We ran r2SCAN on CoNiP [F-43m] and found that its elastic constant C11 is 333 GPa, its elastic constant C12 is 134 GPa and its elastic constant C44 is 101 GPa. We ran r2SCAN on SrGeO3 [P2_1/c] and found that its elastic constant C44 is 39.8 GPa, its elastic constant C55 is 50.3 GPa, its elastic constant C66 is 26.2 GPa, its elastic constant C15 is -27.1 GPa, its elastic constant C25 is 5.6 GPa and its elastic constant C35 is 13.6 GPa.